Calculations on P in a void on the film side of the a-Ti0.50(Si,Ge)0.50/Si0.5Ge0.5 interface (sample 20, site 1, coordinated by 2 Ti, 3 Ge and 1 Si) with PET-MAD (a learned potential, unrelaxed) yield an energy change on segregation from the bulk of 2.06 eV. With HSE06 with spin–orbit coupling, we obtain for substitutional S on Si site 4 (4 Si neighbours) in plane 5 of the a-Ti0.50(Si,Ge)0.50/Si0.5Ge0.5 interface (wide sample 5) an energy change on segregation from the bulk of -0.713 eV and an electron barrier height shift of -0.593 eV. With r2SCAN (VASP, relaxed), we obtain for the P-doped a-Ti0.50Si0.50/Si contact (sample 17, dopant on Si site 4 in plane 3, with 4 Si neighbors) an energy change on segregation from the bulk of -0.161 eV, an electron barrier height shift of -0.306 eV and an excess volume introduced by the dopant of 2.77 Å3. Calculations on Se substituting for Ge in plane 1 at the interface of amorphous Ti0.50(Si,Ge)0.50 on Si0.5Ge0.5 (site 3, with 4 Ti, 2 Ge and 1 Si neighbors, sample 4) with r2SCAN (VASP, relaxed) yield an energy change on segregation from the bulk of -2.85 eV, an electron barrier height shift of 0.0747 eV and an excess volume introduced by the dopant of 1.68 Å3. With HSE06 with spin–orbit coupling, we obtain for In for Si in plane 4 (site 4, with 4 Si as neighbours) at a contact of amorphous Ti0.50Si0.50 on Si, sample 2 an energy change on segregation from the bulk of -0.957 eV and an electron barrier height shift of 0.526 eV. With r2SCAN (VASP, relaxed), we obtain for S at film void site 1 (neighbors Ti ×2, Si ×3) in a-Ti0.50Si0.50/Si contact stack sample #23 an energy change on segregation from the bulk of -3.57 eV, an electron barrier height shift of -0.0547 eV and an excess volume introduced by the dopant of 4.51 Å3. With r2SCAN (VASP, relaxed), we obtain for Se_i in the a-Ti0.50Si0.50 layer of a contact to Si (site 1, coordination 1 Ti + 7 Si, wide sample #6) an energy change on segregation from the bulk of -1.51 eV, an electron barrier height shift of -0.0995 eV and an excess volume introduced by the dopant of 24.5 Å3. Calculations on the Sb-doped a-Zr0.50Si0.50/Si contact (sample 2, dopant on Si site 1 in plane 4, with 4 Si neighbors) with r2SCAN (VASP, unrelaxed) yield an energy change on segregation from the bulk of -0.215 eV and an electron barrier height shift of -0.639 eV. Calculations on Ga for Ge in the film (site 10, with 8 Ti and 1 Si as neighbours) at a contact of amorphous Ti0.62(Si,Ge)0.38 on Si0.5Ge0.5, sample 1 with HSE06 with spin–orbit coupling yield an energy change on segregation from the bulk of -0.114 eV and an electron barrier height shift of -0.0282 eV. Calculations on Sn for Si in the film (site 2, with 5 Ti and 2 Si as neighbours) at a contact of amorphous Ti0.50Si0.50 on Si, sample 4 with r2SCAN (VASP, relaxed, spin orbit: False) yield an energy change on segregation from the bulk of -0.569 eV, an electron barrier height shift of 0.0182 eV and an excess volume introduced by the dopant of 9.17 Å3. With HSE06 with spin–orbit coupling, we obtain for B for Si in plane 1 (site 5, with 1 Ti and 4 Si as neighbours) at a contact of amorphous Ti0.50Si0.50 on Si, wide sample 6 an energy change on segregation from the bulk of -0.85 eV and an electron barrier height shift of 0.107 eV. With PET-MAD (a learned potential, unrelaxed), we obtain for the Al-for-Ge substitution on the amorphous side of the Ti0.50(Si,Ge)0.50/Si0.5Ge0.5 junction (sample 11, site 6, local environment: 1 Ti, 4 Ge, 1 Si) an energy change on segregation from the bulk of -0.24 eV. Calculations on Ga_Si at the a-Ti0.50Si0.50/Si contact (plane 3, site 1, 4 Si neighbours, wide sample 6) with r2SCAN (VASP, relaxed) yield an energy change on segregation from the bulk of -0.441 eV, an electron barrier height shift of 0.255 eV and an excess volume introduced by the dopant of 1.70 Å3. With HSE06 (VASP, unrelaxed), we obtain for C for Ge in plane 2 (site 5, with 3 Ge and 1 Si as neighbours) at a contact of amorphous Ti0.50(Si,Ge)0.50 on Si0.5Ge0.5, wide sample 9 an energy change on segregation from the bulk of 0.285 eV and an electron barrier height shift of 0.0165 eV. With r2SCAN (VASP, relaxed), we obtain for the Si0.5Ge0.5/amorphous Ti0.50(Si,Ge)0.50 interface (sample 3) with As in place of Si at site 2 of layer 2 (neighboring atoms: 2 Ge and 2 Si) an energy change on segregation from the bulk of -0.842 eV, an electron barrier height shift of -0.0957 eV and an excess volume introduced by the dopant of 8.27 Å3. Calculations on the B-doped a-Zr0.50Si0.50/Si contact (sample 1, dopant on Si site 3 in plane 3, with 4 Si neighbors) with r2SCAN (VASP, relaxed, force limit: 0.01) yield an energy change on segregation from the bulk of -0.174 eV, an electron barrier height shift of 0.490 eV and an excess volume introduced by the dopant of -12.3 Å3.